Calculated properties

With rev-vdW-DF2, we obtain for the band of the rock of CH3 bonded to three Mo (mixed with the symmetric Mo-C stretch of CH3 bonded to three Mo; the lower in wavenumber of 2 such; one mode per cell) at the reacting site before the step Me* → CH2* + H* (earlier: Me is adsorbed alone) on bare Mo(110) (1.1 nm² cell) (remark: not checked against measurements) an infrared intensity per cell for polarization perpendicular to the surface of 0.0 km/mol.
With DFT (r2SCAN), we obtain for an O_i center in HZO in Pc (overall spin moment 1 μB when the defect charge is +1, 0 μB when it is 0) (remark: one charge is never the lowest (negative U)) a ΔQ (+1/0) of 2.34 amu^½ Å and a largest shift in atomic position between the relaxed +1 and 0 charge states of 0.20 Å.
Calculations on the reaction Al(CH3)3* → Al(CH3)2* + CH3* on Al/Ni-terminated NiAl(110) precovered with 2.4 dmap per nm² (1.64 nm² cell, dmap: 1-dimethylamino-2-propoxide) with optB88-vdW//rev-vdW-DF2 (remark: the same calculation in rev-vdW-DF2 missed its lab check on clean surfaces' barriers; the layer has a lower arrangement that the search missed; the saddle has no imaginary mode on a rigid slab) yield a reaction barrier measured from the adsorbed reactant of 0.29 eV.
With ωB97X-D3(BJ), we obtain for an intermediate of the gas-phase ligand exchange Mo(CH2CHCH2)Cp(CO)2 + BCl3 → MoCpCl(CO)2 + BCl2CH2CHCH2 (on the singlet surface, new bonds made with the old ones still present) a Mo–C distance (bond broken in the reaction) of 2.29 Å, a Mayer bond order of the Mo–C bond broken in the reaction of 1.31, a B–Cl distance (bond broken in the reaction) of 2.02 Å, a Mayer bond order of the B–Cl bond broken in the reaction of 0.68, a separation of the molybdenum and chlorine atoms between which the reaction forms a bond of 2.50 Å and a Mayer bond order (MBO) of the Mo–Cl bond created during the reaction of 0.70.